DFT results

According to rVV10, a two-dimensional (2D) nanosheet of GeSb2Se2Te2 (+2% uniaxial strain in its plane, at right angles to a shortest lattice vector, other dimensions held) has an energy relative to the unstrained structure of 2.171 meV atom⁻¹ and a σ2D (uniaxial, tensile positive) of 1.585 N/m.

At the SevenNet-0 (machine-learned potential) level, C14 NbFe2 (-1.5% biaxial strain in the (0001) plane) shows an energy relative to the unstrained structure of 3.892 meV atom⁻¹ and a direction-averaged in-plane stress σip (positive for tension) of -3.298 GPa.